Calculated properties

ordered PbSnSe₁.₅S₀.₅ (space group #139) by DFT-LDA => bulk modulus 60 GPa
InAlO₃ (space group #167) by DFT (PBE) => bulk modulus 138 GPa
MoFePtNi (space group P4mm) by DFT (PBE) => bulk modulus 216 GPa
Al₃In₃WO₁₂ (space group #146) by MACE-MPA-0 (machine-learned potential) => bulk modulus 154 GPa
ordered Ta₀.₇₅Nb₀.₂₅ (space group #225) by DFT (PBE) => bulk modulus 191 GPa
InAuS₃ (space group #9) by PET-MAD-S 1.6 (machine-learned potential) => bulk modulus 24 GPa
ordered GaAs₀.₇₅P₀.₂₅ (space group #215) by DFT (PBEsol) => bulk modulus 73 GPa
ordered CdTe₀.₇₅Se₀.₁₂₅S₀.₁₂₅ (space group #216) by Stillinger-Weber (force field) => bulk modulus 46 GPa
GdCo₄Ni (space group #65) by MACE-MPA-0 (machine-learned potential) => bulk modulus 155 GPa
LiCa₂Mg₂B₃N₆ (space group #69) by PET-OMat-S (machine-learned potential) => bulk modulus 92 GPa
ZnNi₃O₄ (space group #221) by PET-OMat-S (machine-learned potential) (remark: not the ground state) => bulk modulus 189 GPa
AuCu3Sn4 (space group C2/m) by PET-OMat-S (machine-learned potential) => bulk modulus 76 GPa
ordered Li₉Si₃.₅Ge₀.₅ (space group #156) by PET-OMat-S (machine-learned potential) => bulk modulus 38 GPa
Ru₃Ni (space group #47) by PET-OMat-S (machine-learned potential) => bulk modulus 271 GPa
Na₂SbPN₄ (space group #82) by PET-MAD-S 1.6 (machine-learned potential) => bulk modulus 90 GPa
In₈N₂SbPAs₄ (space group #1) by PET-MAD-S 1.6 (machine-learned potential) => bulk modulus 64 GPa